Computed values

At the HISS level, TaRh<sub>3</sub>(0001) (P6<sub>3</sub>/mmc) (t<sub>film</sub> = 4.4 Å) shows a calculated E<sub>g</sub> of 0.00 eV.

According to mTASK, the Au<sub>Cu</sub> defect in AgCuF<sub>6</sub> (R-3) (1/4 substitution) has a net magnetic moment of the simulation cell (spin only) of 2 μ_B and a largest on-site spin moment of 0.968 μ_B.

At the PBEsol level, ordered BaSi<sub>0.5</sub>Ge<sub>0.5</sub>N<sub>2</sub> (I-4) shows a cell volume per atom of 14.8 Å³/atom.

At the PET-OMat-S (machine-learned potential) level, HfZr2Fe2Co7 (C2) shows a ΔE<sub>f</sub> of -0.26 eV atom⁻¹.

At the PET-OMat-S (machine-learned potential) level, Co<sub>3</sub>Pd<sub>2</sub>Ni<sub>3</sub> (R3m) shows a bulk modulus B of 185 GPa.

According to MS-PBEl, the Bi<sub>In</sub> defect (4-fold site) in Pt<sub>3</sub>In<sub>7</sub> (Im-3m) (1/28 substitution) has a density of states N(E) averaged over approximately E<sub>F</sub> ± 0.4 eV of 0.249 states/eV per atom.

According to HSE06+D3(BJ), ordered Hf<sub>0.75</sub>Ti<sub>0.25</sub>Se<sub>2</sub> (P-3m1) (remark: doubtful: it includes the strain energy of another functional's geometry) has a mixing enthalpy with respect to P-3m1 HfSe<sub>2</sub> and P-3m1 TiSe<sub>2</sub> of 12.72 meV atom⁻¹.

At the HSE06 level, Nb<sub>4</sub>B<sub>2</sub>SnAs(11-20) (P-6m2) (t<sub>film</sub> = 5.0 Å) shows a density of states N(E) averaged over approximately E<sub>F</sub> ± 0.2 eV of 0.362 states/eV per atom.

At the PBEsol level, CrTaC<sub>2</sub>(110) (P4/mmm) (t<sub>film</sub> = 6.5 Å) shows a workfunction of 4.05 eV.

According to r2SCAN, the In<sub>Al</sub> defect in YCuAl (P31m) (1/9 substitution) has a substitutional energy of 0.05 eV.

According to PBEsol, the (110) surface of Ti3InAl2 (P4/mmm) (8.1 Å film) has a workfunction of 4.12 eV.

According to HISS, Sc<sub>2</sub>Ir<sub>3</sub>Rh<sub>3</sub>B<sub>4</sub> (P2/m) has a density of states N(E) averaged over approximately E<sub>F</sub> ± 0.4 eV of 0.202 states/eV per atom.